First-principles data

ordered Sn0.375Ge0.625 [R3m, no. 160] | DFT (PBEsol) | DOS within ~0.4 eV of EF: 0.095 states/eV per atom
Zr4InAlN2 [P-6m2], under -2% of biaxial strain in the (0001) plane | DFT (PBEsol) | DOS within ~0.4 eV of EF: 0.374 states/eV per atom